Simulation summary

At the r²SCAN level, trigonal YIn₅(BO₃)₆ (P3̄) shows a mean atomic volume of 11 Å^3/atom.